Simulation summary

## GdVO4 (space group I41/amd), W_V, 25% W doping
PBEsol results
a-axis lattice constant: 7.220 Å
lattice constant c: 6.387 Å
mean dopant–neighbour distance over the 4 closest atoms: 1.797 Å
atomic volume change ΔΩ/Ω0: 2.243 %

## chalcopyrite ZnSnP2, Ta_Zn, substitution level 1/8
r²SCAN results
a-axis lattice constant: 5.681 Å
lattice constant c: 11.37 Å
mean dopant–neighbour distance over the 4 closest atoms: 2.403 Å
atomic volume change ΔΩ/Ω0: 1.431 %

## HfSnS2Se2 (space group C2/m), Br substituting for S (next to 3 Sn), 1 in 8
r2SCAN+D3(BJ) results
a-axis lattice constant: 25.42 Å
lattice parameter b: 3.746 Å
lattice constant c: 6.460 Å
mean dopant–neighbour distance over the 3 closest atoms: 2.874 Å
atomic volume change ΔΩ/Ω0: 1.868 %

## Hf3Pd4Ge2Si2 (space group C2/m)
r²SCAN results
a-axis lattice constant: 7.877 Å
lattice parameter b: 13.23 Å
lattice constant c: 3.980 Å

## Pt3In2 (space group P63/mmc), Ga_In (site 2 of 3), substitution level 1/16
r²SCAN results
a-axis lattice constant: 5.608 Å
lattice constant c: 13.74 Å
mean dopant–neighbour distance over the 6 closest atoms: 2.636 Å
atomic volume change ΔΩ/Ω0: -0.802 %

## HfZrCN (space group P3m1), S_N (site 1 of 3), substitution level 1/9
r²SCAN results
a-axis lattice constant: 3.298 Å
lattice constant c: 16.14 Å
mean dopant–neighbour distance over the 6 closest atoms: 2.525 Å
atomic volume change ΔΩ/Ω0: 2.610 %

## TaNb5Co7 (space group R3m), Sn_Nb (site 5 of 5), 20% Sn doping
r²SCAN results
remark: doubtful: the cells may be in different spin or electronic states, so their differences needn't come from the stated change
a-axis lattice constant: 4.844 Å
lattice constant c: 27.06 Å
mean dopant–neighbour distance over the 8 closest atoms: 2.741 Å
atomic volume change ΔΩ/Ω0: 4.729 %

## RhPtNiAl3 (space group P4mm)
r²SCAN results
a-axis lattice constant: 2.931 Å
lattice constant c: 9.174 Å

## Sc4Pt3Ga (space group R-3m)
r²SCAN results
a-axis lattice constant: 4.663 Å
lattice constant c: 22.95 Å

## La3Pd2Sn4 (space group C2/m)
r²SCAN results
a-axis lattice constant: 11.70 Å
lattice parameter b: 4.711 Å
lattice constant c: 9.041 Å

## ScIn2Al3N6 (space group Cm), Ge_Al (site 2 of 3), substitution level 1/9
r²SCAN results
a-axis lattice constant: 12.36 Å
lattice parameter b: 3.292 Å
lattice constant c: 7.766 Å
mean dopant–neighbour distance over the 4 closest atoms: 1.893 Å
atomic volume change ΔΩ/Ω0: 0.967 %

## SrIr2SnSb (space group P4/nmm), As substituting for Sn, 25% As
r²SCAN results
a-axis lattice constant: 4.442 Å
lattice constant c: 10.92 Å
mean dopant–neighbour distance over the 4 closest atoms: 2.533 Å
atomic volume change ΔΩ/Ω0: -1.735 %

## Sc3IrRh2Sn3 (space group P-62m)
r²SCAN results
a-axis lattice constant: 7.408 Å
lattice constant c: 3.592 Å
D_calc: 8.649 g cm⁻³
mean distance to the closest neighbouring atom: 2.774 Å
closest atom–atom distance: 2.707 Å

## ZrPtSe2Te2 (space group P-3m1)
r2SCAN+D3(BJ) results
a-axis lattice constant: 3.889 Å
lattice constant c: 12.02 Å

## Ti4MoAl3 (space group Cm)
r²SCAN results
a-axis lattice constant: 9.919 Å
lattice parameter b: 9.190 Å
lattice constant c: 2.830 Å

## Rb2Cd2OSe2 (space group C2/m)
HSE06 results
a-axis lattice constant: 13.25 Å
lattice parameter b: 4.310 Å
lattice constant c: 7.944 Å
D_calc: 4.884 g cm⁻³
mean distance to the closest neighbouring atom: 2.528 Å
β angle of the conventional unit cell: 121.3 degrees

## Cu3Al (space group P3m1)
r²SCAN results
a-axis lattice constant: 2.646 Å
lattice constant c: 16.29 Å

## In2GaP3 (space group P21), Zn_Ga, substitution level 1/4
r²SCAN results
a-axis lattice constant: 4.028 Å
lattice parameter b: 6.692 Å
lattice constant c: 10.76 Å
mean dopant–neighbour distance over the 4 closest atoms: 2.386 Å
atomic volume change ΔΩ/Ω0: -0.315 %

## ordered In0.25Ga0.75Se (space group P63mc), S_Se (site 4 of 4), substitution level 1/24
r2SCAN+D3(BJ) results
a-axis lattice constant: 3.807 Å
lattice constant c: 32.63 Å
mean dopant–neighbour distance over the 3 closest atoms: 2.369 Å
atomic volume change ΔΩ/Ω0: -0.517 %

## MnRu4Ge3 (space group I4/mmm), Sb_Ge (14-fold site), substitution level 1/12
PBEsol results
a-axis lattice constant: 4.245 Å
lattice constant c: 11.98 Å
mean dopant–neighbour distance over the 14 closest atoms: 2.802 Å
atomic volume change ΔΩ/Ω0: 1.613 %

## tetragonal Pt3Al (space group P4/mbm), Fe_Al, substitution level 1/8
r²SCAN results
a-axis lattice constant: 5.471 Å
lattice constant c: 7.883 Å
mean dopant–neighbour distance over the 10 closest atoms: 2.684 Å
atomic volume change ΔΩ/Ω0: 0.007 %

## γ-InSe (space group R3m), Re_In (site 2 of 2), substitution level 1/14
r2SCAN+rVV10 results
a-axis lattice constant: 4.002 Å
mean dopant–neighbour distance over the 4 closest atoms: 2.453 Å
atomic volume change ΔΩ/Ω0: -1.033 %

## Sr3Sn2O7 (space group Cmcm), C substituting for O (site 1 of 4), 1 in 14
HSE06 results
a-axis lattice constant: 20.66 Å
lattice parameter b: 5.839 Å
lattice constant c: 5.764 Å
mean dopant–neighbour distance over the 2 closest atoms: 2.149 Å
atomic volume change ΔΩ/Ω0: 2.499 %

## Ba4P2S (space group I41/amd)
r²SCAN results
a-axis lattice constant: 9.442 Å
lattice constant c: 13.33 Å